First-principles data

According to MEAM (force field), L12 TiCo3 in Pm-3m (+1.5% biaxial strain in the (001) plane) has an E_strain of 4.624 meV/atom and a mean in-plane stress (negative in compression) of 4.157 GPa.
At the LDA level, molybdenum dinitride in P63/mmc (+2.4% [1-100] uniaxial strain, lateral dimensions fixed) shows an E_strain of 9.150 meV/atom and a uniaxial normal stress (compression negative) of 12.85 GPa.
According to PET-OMAD-S (machine-learned potential), Cu2SrO2 in I41/amd (+1% isotropic strain within the (001) plane) has an E_strain of 0.730 meV/atom and a mean in-plane stress (negative in compression) of 0.810 GPa.
According to TM, YScIn2N4 in P2/m (+2.4% biaxial strain in the (001) plane) has an E_strain of 15.99 meV/atom and a mean in-plane stress (negative in compression) of 8.381 GPa.
According to GGA-PBEsol, Sn2LiI5 in C2 (under uniaxial strain of -1% in the [100] direction) has an E_strain of 0.226 meV/atom and a uniaxial normal stress (compression negative) of -0.193 GPa.
According to PET-OMAD-S (machine-learned potential), Ag4Nb in I4/m (-3% biaxial strain in (001), no Poisson relaxation) has an E_strain of 29.23 meV/atom and a mean in-plane stress (negative in compression) of -10.34 GPa.
According to vdW-DF2, indium monoselenide in C2/m (under uniaxial strain of -3% in the [001] direction) has an E_strain of 0.836 meV/atom and a uniaxial normal stress (compression negative) of -0.239 GPa.
At the r²SCAN level, Ag2SiSe3 in P21/c (under uniaxial strain of -3.6% in the [010] direction) shows an E_strain of 4.062 meV/atom and a uniaxial normal stress (compression negative) of -1.473 GPa.
According to SevenNet-l3i5+D3(BJ) (machine-learned potential), GaIn4P2Sb3 in R3m (-2% isotropic strain within the (0001) plane) has an E_strain of 6.342 meV/atom and a mean in-plane stress (negative in compression) of -1.753 GPa.
At the GGA-PBEsol level, In3CuSb2Te2 in P-4m2 (under uniaxial strain of -1% in the [100] direction) shows an E_strain of 0.486 meV/atom and a uniaxial normal stress (compression negative) of -0.521 GPa.
At the GGA-PBEsol level, BaTeSe2 in P4mm (+2% biaxial strain in (001), no Poisson relaxation) shows an E_strain of 10.81 meV/atom and a mean in-plane stress (negative in compression) of 2.720 GPa.
According to r²SCAN, ordered Sc0.75Al0.25N in I4/mmm (+0.5% isotropic strain within the (001) plane) has an E_strain of 0.613 meV/atom and a mean in-plane stress (negative in compression) of 2.113 GPa.
At the GGA-PBEsol level, TlNa2KBrCl3 in Pm (+3% isotropic strain within the (001) plane) shows an E_strain of 4.124 meV/atom and a mean in-plane stress (negative in compression) of 0.781 GPa.
According to r2SCAN+SOC, SnMoO4 in P213 (+3% biaxial strain in (001), no Poisson relaxation) has an E_strain of 3.666 meV/atom and a mean in-plane stress (negative in compression) of 1.029 GPa.
At the r²SCAN level, SnHfSiGeO7 in P1 (-3.6% uniaxial strain along [001]) shows an E_strain of 5.382 meV/atom and a uniaxial normal stress (compression negative) of -3.611 GPa.
At the PET-OMat-S (machine-learned potential) level, β-molybdenum monoboride (+1% isotropic strain within the (010) plane) shows an E_strain of 3.142 meV/atom and a mean in-plane stress (negative in compression) of 4.822 GPa.
At the r²SCAN level, AlInSc2N4 in Pm (+0.5% isotropic strain within the (010) plane) shows an E_strain of 0.389 meV/atom and a mean in-plane stress (negative in compression) of 1.103 GPa.
According to PET-OMat-S (machine-learned potential), AlGa3N2P2 in P3m1 (under uniaxial strain of +0.75% in the [11-20] direction) has an E_strain of 0.353 meV/atom and a uniaxial normal stress (compression negative) of 1.008 GPa.
According to rSCAN, ordered Sn0.125Si0.875 in P-4m2 (+1.2% isotropic strain within the (001) plane) has an E_strain of 3.055 meV/atom and a mean in-plane stress (negative in compression) of 1.875 GPa.
According to r²SCAN, Ga2O3 in Pbcn (+2% biaxial strain in the (100) plane, other dimensions held) has an E_strain of 11.66 meV/atom and a mean in-plane stress (negative in compression) of 9.403 GPa.
According to r2SCAN+D3(BJ), 3R-tungsten disulphide (under uniaxial strain of -1.6% in the [1-100] direction) has an E_strain of 3.570 meV/atom and a uniaxial normal stress (compression negative) of -4.014 GPa.
According to optB86b-vdW, zinc metatitanate in Cmc21 (under uniaxial strain of -1.5% in the [010] direction) has an E_strain of 1.271 meV/atom and a uniaxial normal stress (compression negative) of -2.328 GPa.
At the PET-OMat-S+D3(BJ) (machine-learned potential) level, CuPN2 in I-42d (under uniaxial strain of -3.6% in the [001] direction) shows an E_strain of 7.254 meV/atom and a uniaxial normal stress (compression negative) of -6.750 GPa.
At the SevenNet-l3i5 (machine-learned potential) level, Nowotny–Juza lithium zinc phosphide (-3% biaxial strain in (111), no Poisson relaxation) shows an E_strain of 15.75 meV/atom and a mean in-plane stress (negative in compression) of -5.675 GPa.